DFT results

According to ωB97M-V//ωB97X-D3(BJ), the gas-phase formation of Rh(CH3)2F4 and Al(CH3)2F from Rh(CH3)F5 and Al(CH3)3 via ligand exchange has an Eckart transmission coefficient κ of the highest transition state at 100 °C on the quartet path of 1, an Eckart transmission coefficient κ of the highest transition state at 200 °C on the quartet path of 1, an Eckart transmission coefficient κ of the highest transition state at 300 °C on the quartet path of 1 and an Eckart transmission coefficient κ of the highest transition state at 400 °C on the quartet path of 1.
According to ωB97M-V//ωB97X-D3(BJ), the reaction ScCl3(g) + Si2Cl6(g) → Sc(SiCl3)Cl2(g) + SiCl4(g) has an Eckart transmission coefficient for the highest-energy transition state at 100 °C of 1, an Eckart transmission coefficient for the highest-energy transition state at 200 °C of 1, an Eckart transmission coefficient for the highest-energy transition state at 300 °C of 1 and an Eckart transmission coefficient for the highest-energy transition state at 400 °C of 1.
According to ωB97M-V//ωB97X-D3(BJ), the protonolysis reaction Pt(CH3)Cl(CO)2(g) + HCl(g) → PtCl2(CO)2(g) + CH4(g) has an Eckart transmission coefficient for the highest-energy transition state at 100 °C of 1.5, an Eckart transmission coefficient for the highest-energy transition state at 200 °C of 1.3, an Eckart transmission coefficient for the highest-energy transition state at 300 °C of 1.2 and an Eckart transmission coefficient for the highest-energy transition state at 400 °C of 1.1.
At the ωB97M-V//ωB97X-D3(BJ) level, the gas-phase formation of GaH3 and SiH3CH3 from GaH2(CH3) and SiH4 via ligand exchange shows an Eckart transmission coefficient for the highest-energy transition state at 100 °C of 1.1, an Eckart transmission coefficient for the highest-energy transition state at 200 °C of 1.1, an Eckart transmission coefficient for the highest-energy transition state at 300 °C of 1.1 and an Eckart transmission coefficient for the highest-energy transition state at 400 °C of 1.
According to ωB97M-V//ωB97X-D3(BJ) (ωB97X-V for some structures), the gas-phase reaction Mo(MeCp)(CO)2(NO) + Si(NH2)4 → Mo(NHSi(NH2)3)(CO)2(NO) + MeCpH (second reactant: a molecular model of an amino group; surface modeled: silicon nitride; MeCpH: 1-methylcyclopentadiene) (remark: another of the model's groups binds in the highest saddle, which may lie too low) has an Eckart transmission coefficient for the highest-energy transition state at 100 °C of 1, an Eckart transmission coefficient for the highest-energy transition state at 200 °C of 1, an Eckart transmission coefficient for the highest-energy transition state at 300 °C of 1 and an Eckart transmission coefficient for the highest-energy transition state at 400 °C of 1.
At the ωB97M-V//ωB97X-D3(BJ) level, the protonolysis reaction SiBr3OH(g) + H2O(g) → SiBr2(OH)2(g) + HBr(g) shows an Eckart transmission coefficient for the highest-energy transition state at 100 °C of 1, an Eckart transmission coefficient for the highest-energy transition state at 200 °C of 1, an Eckart transmission coefficient for the highest-energy transition state at 300 °C of 1 and an Eckart transmission coefficient for the highest-energy transition state at 400 °C of 1.
According to ωB97M-V//ωB97X-D3(BJ), the gas-phase ligand exchange Rh(Me-amd)(CO)2 + GeH4 → RhH(CO)2 + GeH3N(C(CH3)(NCH3))(CH3) (Me-amd: N,N'-dimethylacetamidinate) has an Eckart transmission coefficient for the highest-energy transition state at 100 °C of 1, an Eckart transmission coefficient for the highest-energy transition state at 200 °C of 1, an Eckart transmission coefficient for the highest-energy transition state at 300 °C of 1 and an Eckart transmission coefficient for the highest-energy transition state at 400 °C of 1.
According to ωB97M-V//ωB97X-D3(BJ), the gas-phase reaction of IrH(PF3)3 with CH3CH2I giving the oxidative-addition product IrH(C2H5)I(PF3)3 has an Eckart transmission coefficient for the highest-energy transition state at 100 °C of 1.2, an Eckart transmission coefficient for the highest-energy transition state at 200 °C of 1.1, an Eckart transmission coefficient for the highest-energy transition state at 300 °C of 1.1 and an Eckart transmission coefficient for the highest-energy transition state at 400 °C of 1.
According to ωB97M-V//ωB97X-D3(BJ), the gas-phase abstraction Ti(CH3)Cl3 + OH → Ti(CH2)Cl3 + H2O has an Eckart transmission coefficient for the highest-energy transition state at 100 °C of 1.8, an Eckart transmission coefficient for the highest-energy transition state at 200 °C of 1.4, an Eckart transmission coefficient for the highest-energy transition state at 300 °C of 1.3 and an Eckart transmission coefficient for the highest-energy transition state at 400 °C of 1.2.
At the ωB97M-V//ωB97X-D3(BJ) level, the protonolysis reaction SiF3OCH3(g) + CH3OH(g) → SiF2(OCH3)2(g) + HF(g) shows an Eckart transmission coefficient for the highest-energy transition state at 100 °C of 1.4, an Eckart transmission coefficient for the highest-energy transition state at 200 °C of 1.2, an Eckart transmission coefficient for the highest-energy transition state at 300 °C of 1.1 and an Eckart transmission coefficient for the highest-energy transition state at 400 °C of 1.1.
At the ωB97M-V//ωB97X-D3(BJ) level, the gas-phase abstraction reaction Ru(C4H6)(PhEt) + NH2 → Ru(cyclo[C(CH2CH2)CHCHCHCHCH])(CH2CHCHCH2) + NH3 (PhEt: ethylbenzene) shows an Eckart transmission coefficient for the highest-energy transition state at 100 °C of 10, an Eckart transmission coefficient for the highest-energy transition state at 200 °C of 4.1, an Eckart transmission coefficient for the highest-energy transition state at 300 °C of 2.6 and an Eckart transmission coefficient for the highest-energy transition state at 400 °C of 2.
According to ωB97M-V//ωB97X-D3(BJ), the gas-phase oxidative addition RhH(CO)3 + CH3OH → RhH2(CH3O)(CO)3 has an Eckart transmission coefficient for the highest-energy transition state at 100 °C of 3.1, an Eckart transmission coefficient for the highest-energy transition state at 200 °C of 1.9, an Eckart transmission coefficient for the highest-energy transition state at 300 °C of 1.5 and an Eckart transmission coefficient for the highest-energy transition state at 400 °C of 1.4.
According to ωB97M-V//ωB97X-D3(BJ), the reaction CpRh(C2H4)2(g) + CH3SH(g) → Rh(C2H4)2(CH3S)(g) + C5H6(g) has an Eckart transmission coefficient for the highest-energy transition state at 100 °C of 1, an Eckart transmission coefficient for the highest-energy transition state at 200 °C of 1, an Eckart transmission coefficient for the highest-energy transition state at 300 °C of 1 and an Eckart transmission coefficient for the highest-energy transition state at 400 °C of 1.
According to ωB97M-V//ωB97X-D3(BJ), the gas-phase protolysis TaH2Cp2I + HI → TaHCp2I2 + H2 has an Eckart transmission coefficient for the highest-energy transition state at 100 °C of 1, an Eckart transmission coefficient for the highest-energy transition state at 200 °C of 1, an Eckart transmission coefficient for the highest-energy transition state at 300 °C of 1 and an Eckart transmission coefficient for the highest-energy transition state at 400 °C of 1.
According to ωB97M-V//ωB97X-D3(BJ), the gas-phase abstraction dicarbonyl(ethylcyclopentadienyl)rhodium + CH3 → Rh(cyclo[C(CHCH3)CHCHCHCH])(CO)2 + CH4 has an Eckart transmission coefficient for the highest-energy transition state at 100 °C of 6.1, an Eckart transmission coefficient for the highest-energy transition state at 200 °C of 2.9, an Eckart transmission coefficient for the highest-energy transition state at 300 °C of 2 and an Eckart transmission coefficient for the highest-energy transition state at 400 °C of 1.7.
According to ωB97M-V//ωB97X-D3(BJ), the reaction In(CH3)3(g) + Si2Cl6(g) → In(SiCl3)(CH3)2(g) + SiCl3CH3(g) has an Eckart transmission coefficient for the highest-energy transition state at 100 °C of 1, an Eckart transmission coefficient for the highest-energy transition state at 200 °C of 1, an Eckart transmission coefficient for the highest-energy transition state at 300 °C of 1 and an Eckart transmission coefficient for the highest-energy transition state at 400 °C of 1.
According to ωB97M-V//ωB97X-D3(BJ), the protonolysis reaction MoOClI3(g) + HI(g) → MoOI4(g) + HCl(g) has an Eckart transmission coefficient for the highest-energy transition state at 100 °C of 1.1, an Eckart transmission coefficient for the highest-energy transition state at 200 °C of 1.1, an Eckart transmission coefficient for the highest-energy transition state at 300 °C of 1 and an Eckart transmission coefficient for the highest-energy transition state at 400 °C of 1.
According to ωB97M-V//ωB97X-D3(BJ), the vapor-phase conversion of VCl4 to V(CH3N(CH3)NH)Cl3 by protonolysis with (CH3)2NNH2 (byproduct HCl) has an Eckart transmission coefficient for the highest-energy transition state at 100 °C of 1, an Eckart transmission coefficient for the highest-energy transition state at 200 °C of 1, an Eckart transmission coefficient for the highest-energy transition state at 300 °C of 1 and an Eckart transmission coefficient for the highest-energy transition state at 400 °C of 1.
At the ωB97M-V//ωB97X-D3(BJ) level, the gas-phase abstraction Mo((CH3)3CN)2Cl2 + SiH3 → Mo((CH3)3CN)2Cl + SiH3Cl shows an Eckart transmission coefficient for the highest-energy transition state at 100 °C of 1, an Eckart transmission coefficient for the highest-energy transition state at 200 °C of 1, an Eckart transmission coefficient for the highest-energy transition state at 300 °C of 1 and an Eckart transmission coefficient for the highest-energy transition state at 400 °C of 1.
At the ωB97M-V//ωB97X-D3(BJ) level, the gas-phase reaction of RuH2(PF3)3 with SiH2Cl2 giving the oxidative-addition product RuH2(SiH2Cl)Cl(PF3)3 shows an Eckart transmission coefficient for the highest-energy transition state at 100 °C of 1, an Eckart transmission coefficient for the highest-energy transition state at 200 °C of 1, an Eckart transmission coefficient for the highest-energy transition state at 300 °C of 1 and an Eckart transmission coefficient for the highest-energy transition state at 400 °C of 1.
According to ωB97M-V//ωB97X-D3(BJ), the gas-phase abstraction Ru(dmbd)(CO)3 + O → Ru(CH3C(CH2)C(CH2)CH2)(CO)3 + OH (dmbd: 2,3-dimethylbutadiene) has an Eckart transmission coefficient for the highest-energy transition state at 100 °C of 1, an Eckart transmission coefficient for the highest-energy transition state at 200 °C of 1, an Eckart transmission coefficient for the highest-energy transition state at 300 °C of 1 and an Eckart transmission coefficient for the highest-energy transition state at 400 °C of 1.
According to ωB97M-V//ωB97X-D3(BJ), the reaction SiF4(g) + SiH2Cl2(g) → SiHCl2SiF3(g) + HF(g) has an Eckart transmission coefficient for the highest-energy transition state at 100 °C of 2.6, an Eckart transmission coefficient for the highest-energy transition state at 200 °C of 1.7, an Eckart transmission coefficient for the highest-energy transition state at 300 °C of 1.4 and an Eckart transmission coefficient for the highest-energy transition state at 400 °C of 1.3.
At the ωB97M-V//ωB97X-D3(BJ) level, the gas-phase formation of GaClF2 and SiF(CH3)3 from GaF3 and SiCl(CH3)3 via ligand exchange shows an Eckart transmission coefficient for the highest-energy transition state at 100 °C of 1, an Eckart transmission coefficient for the highest-energy transition state at 200 °C of 1, an Eckart transmission coefficient for the highest-energy transition state at 300 °C of 1 and an Eckart transmission coefficient for the highest-energy transition state at 400 °C of 1.
At the ωB97M-V//ωB97X-D3(BJ) level, the protonolysis reaction Si(CH3)2(OH)2(g) + H2O(g) → Si(CH3)(OH)3(g) + CH4(g) shows an Eckart transmission coefficient for the highest-energy transition state at 100 °C of 3.7, an Eckart transmission coefficient for the highest-energy transition state at 200 °C of 2.1, an Eckart transmission coefficient for the highest-energy transition state at 300 °C of 1.6 and an Eckart transmission coefficient for the highest-energy transition state at 400 °C of 1.4.